Simulation summary

formula; theory; remark; modulus of elasticity in tension [GPa]
Fe-B-Ga metallic glass (22 at.% B and 17 at.% Ga, balance Fe); r2SCAN; a learned potential made the glass; 127.767